{"compound": "Ir(111) with one fcc-bound O atom per four top-layer Ir atoms (2×2 periodicity)", "system": "surface Ir atom (bonded to 9 Ir, and to Cl of the adsorbate; 1.2 Å below the adsorbate-free surface's top heavy atom) beside reacted SiMe3Cl (split into C3H9Si (on O) and Cl (on Ir)), coverage 0.98 per nm²", "method": "r2SCAN+rVV10", "remark": "other products may be lower", "shortest Ir–Ir bond [Å]": 2.71, "length of the longest iridium–iridium bond [Å]": 2.74, "iridium–chlorine bond distance to the adsorbate [Å]": 2.31}